Calculated properties

At the r2SCAN+rVV10 level, orthorhombic Tl2BiSbS4 [Imma] shows a n(Tl 6s) per atom summed over filled states of 1.9, a band center ε_6s − EF of occupied Tl states of -4.89 eV, a n(Tl 6p) per atom summed over filled states of 1.0, a n(Bi 6s) per atom summed over filled states of 2.0, a band center ε_6s − EF of occupied Bi states of -10.77 eV and a n(Bi 6p) per atom summed over filled states of 2.2.
According to DFT-r2SCAN, orthorhombic CaYAu2 [Amm2] has a n(Y 4d) per atom summed over filled states of 2.2, a band center ε_4d − EF of occupied Y states of -2.32 eV, a n(Au 5d) per atom summed over filled states of 9.7 and a band center ε_5d − EF of occupied Au states of -4.96 eV.